First-principles data

MgLa₂Ir₃Ga₄ in P4̄m2 by GGA-PBEsol → average volume per atom 19.1 Å^3/atom
Hf2Pt3Pd, (110) film, about 7 Å thick, with Au for the outermost Pd by DFT-LDA (remark: doubtful) → near-Fermi-level density of states (DOS, window half-width ≈ 0.2 eV) 0.492 states/eV per atom
ScNi₅Ga₇ in C2, neutral Ni vacancy defect (next to 6 Ga and 4 Ni), 26-atom cell by r²SCAN (remark: doubtful: the average over energy may be far from the value at the Fermi level itself, and can even change the other way) → near-Fermi-level density of states (DOS, window half-width ≈ 0.4 eV) 0.486 states/eV per atom
(101) Y₃CuZn₂ surface in P4/mmm, 13.2 Å film by BEEF-vdW (remark: doubtful: it includes the strain energy of another functional's geometry) → E_surf 1.32 J m-2
CeSb (cerium antimonide) in Fm3̄m, (001) facet, 12.5 Å film by GGA-PBEsol → calculated energy gap 0.00 eV; vs experimental value: bulk CeSb (Fm-3m): band gap 0 eV (a metal, no gap)
AlF3 in Pm-3m, neutral Al interstitial, 64-atom cell, Al-rich by GGA-PBEsol → formation energy 6.50 eV
La₂YIn₃Te₆ in C2/m by GGA-PBEsol → frequency of the lowest Γ-point optical mode (negative values denote imaginary frequencies) 40.80 cm⁻¹
Ti₃Se₅ in P1̄, Se-site I (site 3 of 5), 1 in 20 by BEEF-vdW (remark: doubtful: it includes the strain energy of another functional's geometry) → energy of substitution 0.77 eV
CuBSSe in I2₁2₁2₁, neutral Cu vacancy defect, 32-atom cell by HSE → calculated max. energy gap near EF 2.675 eV, calculated energy gap between occupied and unoccupied states 0.000 eV
Ga₈PAs₄Sb₃ in Cm, neutral Sb vacancy defect (site 3 of 3), 32-atom cell by HSE → calculated energy gap between occupied and unoccupied states 0.000 eV
In4Ga2PAs5 in C2, neutral In vacancy (next to 4 As), 36-atom cell by HSE → calculated max. energy gap near EF 0.495 eV, calculated energy gap between occupied and unoccupied states 0.000 eV
Zn₂GeTe₄ in I4̄2m by GGA-PBEsol → frequency of the lowest Γ-point optical mode (negative values denote imaginary frequencies) 53.66 cm⁻¹
V7W6 in R-3m, (10-11) surface, 12.6 Å film by SG4 → near-Fermi-level density of states (DOS, window half-width ≈ 0.2 eV) 1.044 states/eV per atom
Ba₂Sr₂HfSnS₈ in Pm by MACE-MPA-0+D3(BJ) (machine-learned potential) → average volume per atom 28.0 Å^3/atom
Zn₃Se₂Te in C222, neutral Se vacancy defect (site 1 of 3), 24-atom cell, from the pure elements by HSE (remark: doubtful: it includes the strain energy of another functional's geometry) → formation energy 3.69 eV
(001) Ca₃FeN₃ surface in Cmcm, 12.4 Å film by HSE → VBM depth below vacuum 3.04 eV
ordered Hf₀.₈Zr₀.₂Se₂ in C2/m, ultrathin sheet, 2 layers by DFT-LDA → VBM depth below vacuum 5.71 eV
Sc3S2 in R-3m by GGA-PBEsol → elastic stiffness coefficient c33 154.8 GPa, elastic stiffness coefficient c44 51.66 GPa, Poisson's ratio νH in the Hill approximation 0.272, longitudinal sound velocity vl (polycrystalline) 6.611 km s⁻¹, vt (polycrystal) 3.701 km s⁻¹, Debye temperature ΘD from the average sound velocity 460.7 K
(001) Pt₂Cu surface in I4/mmm, 22.3 Å film by r²SCAN → average distance from each atom to its closest neighbor 2.632 Å, distance between the top and bottom atomic planes of the slab 20.39 Å, shortest nearest-neighbor distance 2.615 Å
Cu2SiS3, (010) film, about 11 Å thick (on the ordered crystal's own axes), with Te for the outermost S by r²SCAN → work function 3.71 eV
(112̄0) TiTaW surface in P3m1, 11.3 Å film by r²SCAN+D3(BJ) → work function 4.75 eV
BaLaAl₂Ge₂ in P3̄m1, Al-site Ni, 1 in 8 by GGA-PBEsol → near-Fermi-level density of states (DOS, window half-width ≈ 0.4 eV) 0.489 states/eV per atom
Au2Cu8Si, (100) film, about 13 Å thick (on the ordered crystal's own axes), with Pt for the outermost Au by GGA-PBEsol → average distance from each atom to its closest neighbor 2.462 Å, thickness between the outermost atoms 11.55 Å, separation between a replacement atom and the closest atom in the rest of the thin film 2.479 Å
NbPdTe₂ in P2₁/c, ultrathin sheet, 1 layer by r²SCAN+D3(BJ) → average distance from each atom to its closest neighbor 2.690 Å, thickness between the outermost atoms 4.795 Å, lattice constant a 6.415 Å, lattice constant b 8.319 Å